Q: What does r2SCAN give for Au1 In4 La5 [#123]?
A: The average Bader volume per La atom is 25.6 Å3, the average Bader volume per Au atom is 31.0 Å3 and the average Bader volume per In atom is 35.5 Å3.

Task: estimate the r2SCAN result for Ba1 F2 [#189].
Answer: average Bader volume per Ba atom 23.0 Å3 and average Bader volume per F atom 15.1 Å3

Q: What does r2SCAN+U give for Ca1 O2 V1 [#166]?
A: The average Bader volume per Ca atom is 10.8 Å3, the average Bader volume per V atom is 10.2 Å3 and the average Bader volume per O atom is 12.7 Å3.

Task: estimate the r2SCAN+rVV10 result for C10H14B2Cl4CuN2O4 [#2].
Answer: average Bader volume per Cl atom 28.8 Å3

Task: estimate the r2SCAN result for La1 Pd2 Sn2 [#129].
Answer: average Bader volume per La atom 23.6 Å3, average Bader volume per Pd atom 22.6 Å3 and average Bader volume per Sn atom 22.6 Å3

Task: estimate the r2SCAN+rVV10 result for Ge2 Sb1 Se3 Y6 [#12].
Answer: average Bader volume per Y atom 16.2 Å3, average Bader volume per Ge atom 34.7 Å3, average Bader volume per Sb atom 38.8 Å3 and average Bader volume per Se atom 33.4 Å3

Q: What does r2SCAN give for RhPtZnIn [F-43m]?
A: The average Bader volume per Rh atom is 17.1 Å3, the average Bader volume per Pt atom is 19.8 Å3, the average Bader volume per Zn atom is 11.1 Å3 and the average Bader volume per In atom is 13.7 Å3.

Task: estimate the r2SCAN result for LuCmV2O8 [#119].
Answer: average Bader volume per Lu atom 11.8 Å3, average QTAIM atomic volume of Cm 15.9 Å3, average Bader volume per V atom 7.4 Å3 and average Bader volume per O atom 14.9 Å3